Simulation summary

## TaWGe2Si2 (space group C2/m)
PBEsol+SOC results
remark: doubtful: it includes the strain energy of another functional's geometry
enthalpy of formation: -0.28 eV per atom

## HfZrCo2As2 (space group P-4m2)
BEEF-vdW results
enthalpy of formation: -0.78 eV per atom

## K3RbF4 (space group Cmmm)
PET-MAD-S 1.6+D3(BJ) (machine-learned potential) results
enthalpy of formation: -2.99 eV per atom

## V2NbSb (space group Ama2)
r2SCAN meta-GGA results
enthalpy of formation: -0.26 eV per atom

## InAlGaP2Sb (space group Cm)
PET-OMat-S (machine-learned potential) results
enthalpy of formation: -0.22 eV per atom

## YPb2BiO6 (space group C2/m)
DFT (PBEsol) results
enthalpy of formation: -1.68 eV per atom

## zinc peroxide (space group Pa-3)
DFT (PBEsol) results
enthalpy of formation: -0.80 eV per atom
experimental value: formation enthalpy = -300 kJ/mol

## Rb2LiSb (space group Cmcm)
SevenNet-0+D3(BJ) (machine-learned potential) results
enthalpy of formation: -0.44 eV per atom

## TaNb3 (space group P2/m)
PET-MAD-S 1.6 (machine-learned potential) results
enthalpy of formation: 0.00 eV per atom

## CsInS2 (space group I4/mcm)
HSE06 hybrid DFT results
remark: doubtful: it includes the strain energy of another functional's geometry
enthalpy of formation: -1.01 eV per atom

## Ag2HgSnSe2Te2 (space group Fmm2)
DFT (PBEsol) results
enthalpy of formation: -0.14 eV per atom

## LiBaAs (space group P4/nmm)
HSE06 hybrid DFT results
enthalpy of formation: -1.14 eV per atom

## Cu2AlInW4O16 (space group C2)
HSE06 hybrid DFT results
enthalpy of formation: -1.94 eV per atom

## CaZnOSe (space group P63mc)
SCAN results
remark: doubtful: it includes the strain energy of another functional's geometry
enthalpy of formation: -2.00 eV per atom

## TiMo2Ru3 (space group P4/mmm)
PET-OMAD-S (machine-learned potential) results
enthalpy of formation: -0.13 eV per atom

## HfZn5 (space group Cmmm)
MACE-MPA-0 (machine-learned potential) results
enthalpy of formation: -0.13 eV per atom